crystal	system	method	remark	strongest-binding-site segregation energy, relative to the most stable site in bulk W (negative if bound) [eV]
N at the Σ3 (110) twist grain boundary in bcc W	1.17 solute atoms per nm²	PBEsol	the same calculation in r2SCAN missed its lab check	-1.67